half-Heusler MgNiSb (F-43m) by PBEsol + spin-orbit coupling → resistivity ρ at 300 K 8.5 micro-ohm cm
TiZrTe4 (P2/m, monoclinic) by PBEsol + spin-orbit coupling → resistivity ρ at 300 K 57.0 micro-ohm cm
Au3Er (Pmmn, orthorhombic) by r²SCAN → resistivity ρ at 300 K 15.0 micro-ohm cm
Zn3Pt2NiY3 (P-62m, hexagonal) by r²SCAN → resistivity ρ at 300 K 45.0 micro-ohm cm
rhombohedral MoB2 by r²SCAN → resistivity ρ at 300 K 9.9 micro-ohm cm; vs experimental value: MoB2 (hexagonal, P6/mmm): resistivity 45 μΩ cm
AlB2-type Ga2Ba by r²SCAN → resistivity ρ at 300 K 83.0 micro-ohm cm
cubic perovskite CoSrO3 by GGA-PBEsol → resistivity ρ at 300 K 24.0 micro-ohm cm
Zr4HfC5 (I4/mmm, tetragonal) by r²SCAN → resistivity ρ at 300 K 19.0 micro-ohm cm
NiWP (P-62m, hexagonal) by PBEsol + spin-orbit coupling → resistivity ρ at 300 K 110.0 micro-ohm cm
V5B6 (Cmmm) by r²SCAN → resistivity ρ at 300 K 13.0 micro-ohm cm
Pd4Au3In (I4/mmm) by PBEsol + spin-orbit coupling → resistivity ρ at 300 K 5.6 micro-ohm cm
half-Heusler BiNiMg by r²SCAN → resistivity ρ at 300 K 9.9 micro-ohm cm